Tc$_3$Pd [P6$_3$/mmc, No. 194] by r2SCAN → shear modulus 158 GPa, Young's modulus 398 GPa
Sc(SO4)Br [P4/nmm] by HSE06 → calculated least direct gap 5.30 eV
Li$_5$EuPb$_2$ [P4/mmm, No. 123] by r2SCAN → largest atomic moment 6.86 μB, magnetisation 0.00 T, size of the spin polarisation at Fermi level 0.0 %, lead of parallel spins over the best other order -40 meV per magnetic atom
Cs3NaAu4 [I-43m] by HSE06 → calculated band gap 1.89 eV
Rb2KAu7 [Cmmm] by r2SCAN → formation energy -0.32 eV per atom
Li$_3$MgCd$_2$P$_3$ [I-4m2, No. 119] by r2SCAN → density 3.62 g/cm³, energy above competing phases 1 meV/atom, cohesive energy 2.76 eV/atom
CuBe$_8$C$_4$ [R3m, No. 160] by r²SCAN+rVV10 → density 3.07 g/cm³, cohesive energy 4.85 eV/atom, states at Fermi level 0.147 per eV per atom
Li$_7$Ca$_2$N [P2/m, No. 10] by r²SCAN+rVV10 → formation energy -0.26 eV per atom
Ba$_2$Be$_2$SnO$_6$ [R-3m, No. 166] by DD-r²SCANH with spin-orbit coupling → calculated band gap 6.15 eV
K2SnTe5 [I4/mcm] by HSE06 → calculated band gap 1.04 eV
Mg$_3$B$_2$N$_4$ [P-3m1, No. 164] by r2SCAN → volume 11.9 Å³ per atom
NaCoCrF$_6$ [R3, No. 146] by PBE → density 3.51 g/cm³, cohesive energy 4.28 eV/atom